Calculated properties

| crystal | space group | system | method | remark | result |
|---|---|---|---|---|---|
| La4Ag3Ga | Pmm2 | - | DFT-r2SCAN | the magnetic order is undecided | maximum local moment m_max 0.14 μ_B; magnetic polarization J 0.07 T; magnitude of the spin polarization at the Fermi level 12 % |
| cubic VFe14Ge | Pm-3m | - | DFT-r2SCAN | - | volume per atom 12 Å^3/atom |
| orthorhombic FeCoP | Pnma | - | DFT-r2SCAN | - | maximum local moment m_max 2.15 μ_B; magnetic polarization J 0.78 T; magnitude of the spin polarization at the Fermi level 42 %; FM stabilisation energy against the most favourable competing order 32 meV per magnetic atom |
| orthorhombic SrErAuTe3 | Cmcm | - | r2SCAN+rVV10 | 4f moments left out | net magnetization 0.0 μB/atom |
| orthorhombic NbVP | Pnma | - | r2SCAN+rVV10 | - | net magnetization 0.0 μB/atom |
| tetragonal Cu4Sn | I4/m | - | DFT-r2SCAN | - | density 9.19 g/cm3; E_hull (compound itself excluded from the hull) 50 meV atom⁻¹; cohesive energy of the solid 3.72 eV per atom; density of states at the Fermi level 0.24 per eV per atom |
| SrAg2 | Imma | (121) surface | DFT-r2SCAN | - | surface energy γ 0.6 J/m^2 |
| Rb2Pt2Ge | R-3m | - | r2SCAN+rVV10 | - | volume per atom 36 Å^3/atom |
| monoclinic AgNb3O8 | P2_1/c | - | DFT-r2SCAN | - | shear modulus 47 GPa; Young's modulus E 124 GPa |
| monoclinic Sr2Ag2ZrS5 | C2/m | - | DFT-r2SCAN | - | formation energy per atom -1.6 eV per atom |
| tetragonal KAgTe | P4/nmm | - | derived from HSE06, and from the study of doping limits (r2SCAN, against HSE06's band edges) | - | energy difference between the n-type and p-type doping limits 1.29 eV |
| orthorhombic ZrNb3C | Pnma | - | DFT-r2SCAN | - | formation energy per atom -0.2 eV per atom |
| monoclinic Ba6La2Fe4O15 | Cc | Ag at an interstitial site | r2SCAN+U | - | binding energy of a single interstitial Ag atom -3.02 eV; ΔV on adding one Ag atom 24.7 Å^3; change in total magnetization of the cell upon insertion of one Ag atom 1 μ_B |
| Hf2CS MAX phase | - | - | DFT-r2SCAN | - | density 11.21 g/cm3; E_hull (compound itself excluded from the hull) -45 meV atom⁻¹; cohesive energy of the solid 7.31 eV per atom; density of states at the Fermi level 0.14 per eV per atom |
| hexagonal Mg2SbN | P6_3/mmc | (10-11) surface plane | DFT-r2SCAN | - | surface energy γ 1.0 J/m^2 |
| PbGe7O16 | Immm | - | DFT-r2SCAN | - | formation energy per atom -1.7 eV per atom |